Computed values

Within GGA-PBEsol, MgZn4O5 in R3m, no. 160 (at 5 GPa) is found to have an electron band mass of 0.18 m₀.
Within r²SCAN, ScCu2InO4 in C2/m, no. 12 (+1% biaxial strain in the (010) plane) is found to have an electron band mass of 0.52 m₀.
In2GaAlS6 in P-6m2, no. 187 was studied in LDA (remark: doubtful: the gap is so narrow that the bands may be inverted), where its electron band mass equals 0.07 m₀.
Within GFN1-xTB (tight binding), h-BN (-0.8% uniaxial strain along [1-100]) is found to have an electron band mass of 0.71 m₀.